Simulation summary

When a cadmium–zinc defect pair (Cd_Ga–Zn_Ga) in wurtzite GaN (charge -1, spin 1/2, about C1 symmetry, nucleus: Ga with 4 N at 1.92 to 1.96 Å, 3.54 Å from the atom with the most spin) is calculated with HSE06 hybrid DFT, the CQ(⁶⁹Ga) is -9.36 MHz, the electric field gradient asymmetry parameter is 0.11, the local spin population from Voronoi analysis is -0.003 electrons, the atomic s spin population ρs (PAW sphere) is -0.001 electrons, the site-projected net spin of p character (PAW sphere) is -0.002 electrons and the atomic d spin population ρd (PAW sphere) is 0.001 electrons.